Computed values

## trigonal Al2Au3PdZr2 (space group P3m1)
r2SCAN+SOC results
DOS within ~0.2 eV of EF: 0.499 states/eV per atom

## marcasite-type CoSe2
DFT-PBEsol results
DOS within ~0.2 eV of EF: 0.833 states/eV per atom
VRH shear modulus G: 62.35 GPa
Young's modulus E in the Hill approximation: 160.9 GPa
Poisson's ratio (Voigt–Reuss–Hill average): 0.291
longitudinal sound speed in the polycrystalline material: 5.379 km s⁻¹
isotropic aggregate VS: 2.922 km s⁻¹

## orthorhombic SrSbAs (space group Cmcm), at the lattice parameters of SrBiAs
MS-B86bl results
remark: doubtful
DOS within ~0.2 eV of EF: 0.317 states/eV per atom

## orthorhombic TaZrCo4Si4 (space group Cmmm), -1.6% isotropic strain within the (001) plane
DFT-r2SCAN results
DOS within ~0.2 eV of EF: 0.403 states/eV per atom
energy relative to the unstrained structure: 10.09 meV atom⁻¹
average in-plane stress (σxx + σyy)/2 (tensile > 0): -8.024 GPa

## Ca2Au3Si (space group R-3m)
DFT-HSE06 results
DOS within ~0.2 eV of EF: 0.328 states/eV per atom

## Gd2MnCo2 (space group Immm)
PBEsol+SOC results
DOS within ~0.2 eV of EF: 1.076 states/eV per atom
largest on-site spin moment: 6.891 μB
largest absolute orbital contribution to an atom's magnetic moment: 0.021 μB

## cubic GaSc3 (space group Pm-3m)
mBEEF results
DOS within ~0.2 eV of EF: 1.701 states/eV per atom
⟨vF⟩: 1.947 10⁵ m/s

## tetragonal InZn2Nb3 (space group P4/mmm), at the lattice parameters of Hf3Zn2In
DFT-HSE06 results
DOS within ~0.2 eV of EF: 0.422 states/eV per atom

## cubic CuAu (space group Pm-3m)
OFR2 results
DOS within ~0.2 eV of EF: 0.285 states/eV per atom
⟨vF⟩: 12.53 10⁵ m/s

## trigonal SnHfSe2Te2 (space group P-3m1), under uniaxial strain of -1.2% in the [0001] direction
DFT (LDA) results
DOS within ~0.2 eV of EF: 0.181 states/eV per atom

## tetragonal In3Pd2Pt (space group P4/mmm)
rVV10 results
DOS within ~0.2 eV of EF: 0.415 states/eV per atom

## rhombohedral In2N (space group R-3m)
HSEsol results
DOS within ~0.2 eV of EF: 0.221 states/eV per atom

## hexagonal Ni5Cr (space group P-62m)
DFT-r2SCAN results
DOS within ~0.2 eV of EF: 1.088 states/eV per atom
spin polarisation in the vicinity of the Fermi level: -33.63 %
largest on-site spin moment: 2.454 μB

## rhombohedral CuLaO3, -1% isotropic strain within the (10-10) plane
DFT-PBEsol results
DOS within ~0.2 eV of EF: 0.268 states/eV per atom
energy relative to the unstrained structure: 1.601 meV atom⁻¹
average in-plane stress (σxx + σyy)/2 (tensile > 0): -2.459 GPa

## orthorhombic PtTa5 (space group Cmmm)
DFT-PBEsol results
DOS within ~0.2 eV of EF: 0.759 states/eV per atom
VRH shear modulus G: 78.74 GPa
Young's modulus E in the Hill approximation: 211.8 GPa
Poisson's ratio (Voigt–Reuss–Hill average): 0.345
longitudinal sound speed in the polycrystalline material: 4.321 km s⁻¹
isotropic aggregate VS: 2.101 km s⁻¹

## cubic Co4AlTa (space group F-43m)
TM results
DOS within ~0.2 eV of EF: 1.234 states/eV per atom